formula	space group	case	functional	result
AlTi4Si2N8	P63mc	-	r2SCAN	ρ_calc 4.29 g/cm3; decomposition energy ΔEd (compound minus competing phases) 76 meV/atom; cohesive energy per atom 6.25 eV per atom
Hf₃OS₅	P2₁/m, no. 11	-	r²SCAN+rVV10	electron effective mass in the lightest direction 0.30 m₀; maximum directional electron effective mass 6.22 m₀; energy separation to the next conduction band at the CBM 0.24 eV; closest approach in energy of the next band to the lowest conduction band in the vicinity of the CBM 0.00 eV; abs(Ec↑ − Ec↓) 0.00 eV; mh* along the lightest direction 0.47 m₀
PbS2	Pa-3	-	r²SCAN+rVV10	bulk modulus B0 49 GPa
AlB2-type HfB₂	-	(10-11) face	PET-MAD	ΔE_ads of undissociated H₂ (relaxed and computed with an ML potential) -0.60 eV
Mg₄Cd₃ZnTe₈	P-4, no. 81	(1 0 2) face	r²SCAN+rVV10	surface energy 0.43 J m⁻²
ordered Cd₀.₅Zn₀.₅Se	P-4m2, no. 115	-	r²SCAN+rVV10	ρ_calc 5.52 g/cm3; decomposition energy ΔEd (compound minus competing phases) 14 meV/atom; cohesive energy per atom 2.87 eV per atom
Cs2KSc(BO3)2	P21	-	r2SCAN	net spin moment 0.00 μB/atom
CuPS	Pnma, no. 62	-	r2SCAN	visible light transmittance of a film 10 nm thick 48 %; plasmonic figure of merit −ε′/ε″ at 633 nm 0.00; reflectivity at 633 nm 33 %; ΔR between polarizations at 633 nm 10 points; avg. imaginary dielectric constant from band-to-band transitions (800–2500 nm) 2.2; spectrally averaged (700–1350 nm) volume-normalised absorption of a small nanosphere in water 1.7 μm² per μm³
Ba₂LaLuAl₂O₈	P2₁, no. 4	-	r2SCAN	average volume per atom 14.2 A^3/atom
Al₅Nb₃O₁₂	P6₃/mmc, no. 194	-	an independent-particle absorption spectrum (r²SCAN+rVV10, shifted to HSE06's gap)	calculated absorption onset offset E_onset − Eg 0.56 eV; birefringence at a wavelength of 589 nm 1.095; real part of the complex refractive index at 589 nm 2.79
Zr7Fe22	Fm-3m	-	r2SCAN	net spin moment 1.59 μB/atom
Tl₄Pb₂Bi	Immm, no. 71	-	r2SCAN	spin polarization of the current (negative for minority spin) 0.00 %; minimum plasma frequency over all directions 6.12 eV; maximum directional plasma frequency ωp,max 6.67 eV; resistivity–mean free path product 12.9 10⁻¹⁶ Ω m²; product of bulk resistivity and mean free path along the most favourable axis 11.1 10⁻¹⁶ Ω m²; ρ × λ (worst-case axis) 14.3 10⁻¹⁶ Ω m²